{"formula": "C16H16BrF3O2", "sg": "P21", "xc": "r2SCAN+rVV10 shifted to the HSE06 gap", "refractive index at 589 nm (at 40° from a)": 1.61, "refractive index at 589 nm (along b)": 1.71, "refractive index at 589 nm (at 50° from c)": 1.94}
{"formula": "C6H4O2N2", "sg": "P-1", "xc": "r2SCAN+rVV10 shifted to the HSE06 gap", "refractive index at 589 nm (at 26° from b)": 1.49, "refractive index at 589 nm (at 40° from a)": 2.18, "refractive index at 589 nm (at 51° from a)": 2.57}
{"formula": "F5 Fe1 Zn1", "sg": "P-1", "xc": "r2SCAN+U shifted to the HSE06 gap", "refractive index at 589 nm (at 53° from c)": 1.53, "refractive index at 589 nm (at 49° from a)": 1.58, "refractive index at 589 nm (at 43° from a)": 1.59}
{"formula": "Cs3 Rb3 Se4 Te2", "sg": "P-62m", "xc": "r2SCAN+rVV10 shifted to the HSE06 gap", "refractive index at 589 nm (across c)": 1.90, "refractive index at 589 nm (along c)": 2.41}
{"formula": "Cs2 O4 Rb1 V1", "sg": "P21/m", "xc": "r2SCAN shifted to the HSE06 gap", "refractive index at 589 nm (along b)": 1.76, "refractive index at 589 nm (at 16° from a)": 1.77, "refractive index at 589 nm (at 15° from c)": 1.78}
{"formula": "Ca1 Nb2 O7 Y1", "sg": "Imma", "xc": "r2SCAN shifted to the HSE06 gap", "refractive index at 589 nm (along a)": 2.15, "refractive index at 589 nm (along b)": 2.06, "refractive index at 589 nm (along c)": 2.11}
{"formula": "RbMgMnCl5", "sg": "C2/c", "xc": "r2SCAN+U+rVV10 shifted to the HSE06 gap", "refractive index at 589 nm (at 8° from a)": 1.67, "refractive index at 589 nm (along b)": 1.69, "refractive index at 589 nm (nearly perpendicular to the ab plane)": 1.70}
{"formula": "Ag3 Ce2 Na1 S6", "sg": "C2/m", "xc": "r2SCAN shifted to the HSE06 gap", "refractive index at 589 nm (at 9° from c)": 2.96, "refractive index at 589 nm (nearly perpendicular to the bc plane)": 3.38, "refractive index at 589 nm (along b)": 3.65}
{"formula": "Cl9 In5", "sg": "R-3c", "xc": "r2SCAN+rVV10 shifted to the HSE06 gap", "refractive index at 589 nm (across c)": 2.12, "refractive index at 589 nm (along c)": 2.10}
{"formula": "O13 Pb4 Sn2 Ta2", "sg": "Imm2", "xc": "r2SCAN shifted to the HSE06 gap", "refractive index at 589 nm (along a)": 2.39, "refractive index at 589 nm (along b)": 2.35, "refractive index at 589 nm (along c)": 2.36}
{"formula": "C1 Cs1 O1", "sg": "I4/mmm", "xc": "r2SCAN shifted to the HSE06 gap", "refractive index at 589 nm (across c)": 1.71, "refractive index at 589 nm (along c)": 2.04}
{"formula": "O8 Rb1 S2 Sn1", "sg": "P-3", "xc": "r2SCAN shifted to the HSE06 gap", "refractive index at 589 nm (across c)": 1.72, "refractive index at 589 nm (along c)": 1.76}
{"formula": "Co1 F8 La2", "sg": "C2/m", "xc": "r2SCAN+U shifted to the HSE06 gap", "refractive index at 589 nm (perpendicular to the ab plane)": 1.54, "refractive index at 589 nm (along b)": 1.55, "refractive index at 589 nm (along a)": 1.58}
{"formula": "Br7 In1 Mg2 Rb2", "sg": "I4/mmm", "xc": "r2SCAN+rVV10 shifted to the HSE06 gap", "refractive index at 589 nm (across c)": 1.91, "refractive index at 589 nm (along c)": 1.90}
{"formula": "Bi1 Cs4 Na2 Sb1", "sg": "P-6m2", "xc": "r2SCAN+rVV10 shifted to the HSE06 gap", "refractive index at 589 nm (across c)": 3.03, "refractive index at 589 nm (along c)": 3.34}
{"formula": "Na2CaP4O12", "sg": "P4/nbm", "xc": "r2SCAN shifted to the HSE06 gap", "refractive index at 589 nm (across c)": 1.59, "refractive index at 589 nm (along c)": 1.60}